rVV10 predicts that MgAl2F8 (space group C2/m, no. 12) has a volume per atom of 14.5 Å^3/atom. DFT-PBEsol gives MgBeHg2S4 (space group I-42m, no. 121) a volume per atom of 21.3 Å^3/atom.